Calculated properties

Q: What does r2SCAN+U give for NiGa2O4 (Imma)?
A: The largest atomic moment is 1.69 μB, the magnetisation is 0.00 T and the lead of parallel spins over the best other order is -6 meV per magnetic atom.

Q: What does r2SCAN+rVV10 give for Cu3Ti2 (#129)?
A: The largest atomic moment is 0.40 μB, the magnetisation is 0.00 T, the size of the spin polarisation at Fermi level is 0.00 % and the lead of parallel spins over the best other order is -6 meV per magnetic atom.

Task: estimate the r2SCAN+U result for Mn3Mg2O8 (#166).
Answer: largest atomic moment 2.64 μB, magnetisation 0.79 T and lead of parallel spins over the best other order 1 meV per magnetic atom

Task: estimate the r2SCAN+U+rVV10 result for alpha-VTeO4 (#14) (remark: the magnetic order is undecided).
Answer: largest atomic moment 0.71 μB, magnetisation 0.15 T and lead of parallel spins over the best other order 0.0 meV per magnetic atom